Computed values

According to DFT-r2SCAN, B4NiSm (space group Cmmm) has a volume per atom of 10.0 Å³ per atom.

At the r²SCAN+DMFT at 600 K with no U on the anions, paramagnetic, at long wavelengths level, ilmenite-type MnNiO3 (space group R-3) (double counting: following, bands: r2scan, kelvin: 600, wavelength: 633) shows a n(ω→0) from DMFT of 2.46.

According to DFT-r2SCAN, Ag3Au3Ge10P12 (space group R3m) has a formation enthalpy of -0.06 eV/atom.

At the DFT-r2SCAN level, the (001) surface of Ni14BeGe5 (space group P4/nmm) (no spin) shows a surface energy σ of 2.10 J/m^2.

According to DFT-r2SCAN, Ho2Ir (space group Pnma) has a charge-current spin polarization P_j (majority spin positive) of 0.00 %, a ħω_p (minimum over directions) of 2.04 eV, a max. eigenvalue of the ω_p tensor of 3.71 eV, a resistivity–MFP product of 18.9 10⁻¹⁶ Ω m², a resistivity–mean free path product along the most favorable axis of 11.6 10⁻¹⁶ Ω m² and a ρ × λ (worst-case axis) of 35.1 10⁻¹⁶ Ω m².

According to the Wannier-Mott model (on r²SCAN's masses and permittivity), SnGeS2 (space group Pmn21) (remark: by the Wannier-Mott model) has a theoretical exciton binding energy E_b accounted for in the optical band gap of 0.02 eV.

According to r²SCAN+rVV10, a (013)-oriented Au3Cs2 surface (space group Immm) has a surface energy σ of 0.53 J/m^2.

At the r²SCAN+D4 level, HgNO2 (space group P2_1/c) shows a crystallographic density D_x of 6.15 g cm⁻³ and an energy above the convex hull of competing phases of 145 meV atom⁻¹.

At the linear response in r²SCAN level, Y2NbRu2 (space group C2/c) shows an electron-phonon coupling constant λ of 0.62.

According to DFT-r2SCAN, F4GaTb (space group Cm) has a bulk modulus K of 45 GPa.

At the r²SCAN+rVV10 level, defect chalcopyrite CdAl2Te4 (space group I-4) shows a volume per atom of 32.3 Å³ per atom.

At the G0W0 with spin-orbit coupling level, B4As3P (space group I-42m) shows a theoretical band gap of 1.98 eV.